DFT results

When an In atom (with a share of the trapped electrons; neighbours O at 2.13, 2.13 and 2.22 Å; nearest metal Zn at 2.64 Å; 1.95 Å from the defect) at an O vacancy holding one H (charge -1; as H on metal; the missing O was bonded to 1 In, 1 Ga and 1 Zn; nearest metals In at 2.0 Å, Zn at 2.0 Å, Ga at 2.0 Å, Ga at 3.0 Å and Zn at 3.7 Å) in amorphous InGaZnO4 of low density (4.75 g/cm³) is calculated with LAK ΔSCF on r²SCAN geometries (remark: not checked against measurements; a learned potential made the glass; it may ionize in a larger cell; metals trap two of the electrons, and in HSE06 such forms are almost never as stable as charge +1; without the cell's charged background, about 0.2 eV higher per unit of positive charge), the In 3d BE shift vs. mean In BE of the defect-free film is -1.12 eV.